[HSE06 + Boltzmann transport with a constant mean free path] LaRhGe2 (Cmcm), structure optimized with r2SCAN, axes chosen so that b > a > c (remark: not checked against measurements): transverse orbital magnetoresistance ratio averaged over three axes for field times mean free path of 100 T nm = 2.0 %, transverse orbital magnetoresistance ratio averaged over three axes for field times mean free path of 1000 T nm = 43 %, orbital contribution to the longitudinal magnetoresistance at Bλ = 100 T nm, averaged over x, y and z = 0.85 %, orbital contribution to the longitudinal magnetoresistance at Bλ = 1000 T nm, averaged over x, y and z = 20 %
[PBE0-D3(BJ)//ωB97X-D3(BJ)] gas-phase ion-pair formation e⁻ + Ti(vinyl)(OMe)3 → Ti(OMe)3⁺ + C2H3⁻ + e⁻ (remark: not checked against measurements): thermodynamic threshold energy at 0 K = 8.79 eV
[HSE06 on r2SCAN geometries] non-crystalline In–Ga–Zn oxide with [In]:[Ga]:[Zn] = 10:1:1, O atom (bonded to 4 In; 3.98 Å from the defect) at interstitial H (charge -1; as H on metal; nearest metals In at 1.9 Å, In at 2.2 Å, In at 2.5 Å, In at 3.4 Å and In at 3.6 Å) (remark: such values missed their lab check; a learned potential made the glass; usually not the lowest form at this charge; includes a lasting rearrangement of the glass): ¹⁷O quadrupolar coupling constant C_Q = -3.17 MHz
[DD-PBE0 on HSE06 geometries] beta-Si3N4 (P63/m), nitrogen vacancy defect neighboring silicon on the nitrogen site (VN–SiN), charge -1, spin 1/2, on the N site with 3 Si at a mean 1.74 Å and the N site with 3 Si at a mean 1.74 Å, about C1 symmetry, nucleus: Si with 3 N at 1.74 to 1.78 Å and 1 Si at 2.21 Å, 4.73 Å from the atom with the most spin (remark: this charge is never the stable one): N↑ − N↓ in the atom's Voronoi cell = 0.107 electrons
[r2SCAN+rVV10] bare Cu(111), O atom (in ClMoO2; bonded to Mo, and to Cu of the surface; one of 2 alike) of the adsorbed product of the step MoO2Cl2 → MoO2Cl* + Cl*, coverage 1.14 per nm² (remark: the product may have lower forms): d(O–Mo) = 1.73 Å, O(adsorbate)-Cu(surface) bond distance = 2.08 Å, vertical offset Δz from the highest non-H atom of the pre-adsorption surface = 2.2 Å
[RPBE ΔSCF on r2SCAN+rVV10 geometries] bare Rh(111), surface Rh atom (bonded to 9 Rh, and to Cl of the adsorbate; level with the adsorbate-free surface's top heavy atom; one of 3 alike) beside reacted SiCl2 (split into ClSi (on Rh) and Cl (on Rh)), coverage 1.01 per nm² (remark: its lab check passed, but had no case like this; other products may be lower): Rh 3d5/2 core-level binding energy relative to EF (calibrated against one experimental peak) = 306.90 eV, Rh 3d5/2 BE shift from the substrate signal = -0.32 eV
[r2SCAN+rVV10 with PBEsol's Born charges and ε∞] anatase TiO2 co-doped with 1 Sr substituting for Ti and 2 interstitial H per 8 formula units, lowest-energy configuration found, relaxed to zero stress, space group P2, parent anatase axes with a ≤ b, single domain at 0 K and constant strain (remark: this method missed its lab check): smallest principal value of the zero-frequency dielectric tensor = 23.7, intermediate principal static dielectric constant = 33.0, ε_static (largest eigenvalue) = 37.3
[r2SCAN+rVV10] amorphous SiOCN network in which 11% of the atoms are hydrogen (simulation cell Si40O40N18C10H14), reaction Si-N + NH3 → Si-NH2 + H-N of one molecule with one Si-N bond, at one 1.77 Å bond picked as typical, with the attacked Si bonded to 1 O and 3 N, and the leaving N to 3 Si at angles of 119° and 122° to the bond, at the transition state (remark: the glass is a bond-switching model; the highest of 2 saddles): imaginary-mode wavenumber with the rest of the host held rigid = 339 cm^-1, internuclear distance r between the attacked silicon and the leaving nitrogen = 2.07 Å, Si(attacked)–N(molecule) distance = 1.91 Å, distance between the N of the molecule and the transferred H = 1.46 Å, distance d(N–H) between the leaving and transferred atoms = 1.15 Å
[scalar-relativistic Hartree-Fock] an isolated pair of neutral Si and Pd atoms, lowest electronic state found, relative to the separate atoms (remark: not checked against measurements): interatomic potential at 0.2 Å = 11502.9 eV, interatomic potential at 0.25 Å = 7056.4 eV, interatomic potential at 0.3 Å = 4654.6 eV, interatomic potential at 0.35 Å = 3248.1 eV, interatomic potential at 0.4 Å = 2301.8 eV, interatomic potential at 0.45 Å = 1646.0 eV
[ωB97M-V/SMD//B3LYP-D4 with no outer waters] aqueous [Ta(C4H3O6)(OH)3]⁻, distorted octahedral, singlet, ligand bound by 1 alcohol O and 2 carboxyl O, protonated at alcohol O; ligand, in any protonation state: L-tartrate: net atomic charge of tantalum from intrinsic atomic orbitals = 1.99 e, intrinsic atomic orbital charge on the L-tartrate ligand = -1.85 e, IAO charge per coordinated OH group (avg.) = -0.38 e, IAO partial charge of the most positively charged hydrogen atom = 0.421 e
[ωB97X-D3(BJ)] gaseous Fe(O2CH)⁺, quintet, cation of: (formato)iron: Hirshfeld charge on Fe = 1.01 e, Hirshfeld charge on the formato ligand = -0.01 e, Hirshfeld spin on Fe = 3.71, Hirshfeld spin population on the formato ligand = 0.29
[scalar-relativistic r2SCAN] an isolated pair of neutral Ar and In atoms, lowest electronic state found, spin-unrestricted: difference between the numbers of majority- and minority-spin electrons at 2 Å = 1, difference between the numbers of majority- and minority-spin electrons at 2.2 Å = 1, difference between the numbers of majority- and minority-spin electrons at 2.4 Å = 1, difference between the numbers of majority- and minority-spin electrons at 2.6 Å = 1, difference between the numbers of majority- and minority-spin electrons at 2.8 Å = 1, difference between the numbers of majority- and minority-spin electrons at 3 Å = 1